DFT results

Al₃NiPd₂ (#123) by r2SCAN+rVV10 → density of states within about 0.2 eV of the Fermi energy 0.343 states/eV per atom
Al₂Mn₂Ge (#164) by r²SCAN → density of states within about 0.2 eV of the Fermi energy 0.542 states/eV per atom, spin polarization near the Fermi level -61.84 %, largest local spin magnetic moment μ_spin 2.773 μB